Q: What does PBE+D3(BJ) give for trigonal ZnPbSSe in P3m1 (remark: doubtful: the gap is so narrow that the bands may be inverted)?
A: The directionally averaged hole effective mass (harmonic mean) is 0.307 m_0.

Q: What does WC give for rhombohedral Ge5Se2Te3 in R-3m (remark: doubtful: the gap is so narrow that the bands may be inverted)?
A: The directionally averaged hole effective mass (harmonic mean) is 0.032 m_0.

Task: estimate the SCAN result for rhombohedral Zn2RbBO3Br2 in R32.
Answer: directionally averaged hole effective mass (harmonic mean) 2.122 m_0

Task: estimate the DFT (PBE) result for cubic barium titanate (at 2 GPa) (remark: doubtful: the differences between the cells may be largely numerical noise or rounding).
Answer: directionally averaged hole effective mass (harmonic mean) 1.138 m_0